W$_3$V$_2$ (C2/m, no. 12), +1.2% uniaxial strain along [001] by DFT-PBE => density of states within about 0.2 eV of the Fermi energy 0.620 states/eV per atom
Ag$_5$NI$_2$ (R$\bar{3}$m, no. 166) by DFT-PBE => computed bandgap energy 0.00 eV
CoGa3O6 (R3) by PBE+U => volume per atom 9.8 Å³/atom
Al$_2$YLuO$_6$ (P4/mmm, no. 123), at 6 GPa by LAK => hole eff. mass (directional harmonic avg.) 0.761 m_0